The etch step *Al + *OH + HCl(g) + H2O(g) → *Al-Cl + H2O(g) + H2O(g) (HCl turning OH into H2O, with H2O as the proton's relay) on hydroxylated α-Al₂O₃(0001) with 5.1 terminal and 5.1 bridging OH per nm² (supercell cross-section 1.37 nm²) was studied in r2SCAN+rVV10 (remark: the saddle covers only a later part of the step), where its Al-Cl distance at the transition state (a bond that the reaction forms) equals 3.04 Å, its O···H distance in the TS, shorter of the two bonds that form equals 0.99 Å, its O-H distance at the TS (longer of the two bonds formed) equals 1.36 Å, its scissile Cl–H bond length in the transition structure equals 2.18 Å, its scissile O–H bond length in the transition structure equals 1.09 Å and its scissile O–Al bond length in the transition structure equals 1.81 Å.